Simulation summary

| formula | system | functional | remark | log10 of the net turnover frequency in s⁻¹ at 150 °C, neglecting competing reactions | log10 of the net turnover frequency in s⁻¹ at 250 °C, neglecting competing reactions | log10 of the net turnover frequency in s⁻¹ at 350 °C, neglecting competing reactions | log10 of the net turnover frequency in s⁻¹ at 450 °C, neglecting competing reactions |
|---|---|---|---|---|---|---|---|
| amorphous SiO2 with 4.1 OH per nm² | reaction O-H* + Si3H8 → O-SiH2(SiH3)* + SiH4, 1.45 nm² cell, gas at 10 Pa | transition-state theory on optB88-vdW//r2SCAN+rVV10 | r2SCAN+rVV10 missed its lab check on sticking probabilities; one patch of a glass that a learned potential made; the slab has a lower form; with estimated vibrations | -13.4 | -11.1 | -9.5 | -8.4 |